{"formula": "Zr6Sn2C5", "sg": "P-3m1, trigonal", "case": "(0001) facet", "xc": "DFT-r2SCAN", "electron work function [eV]": 5.14}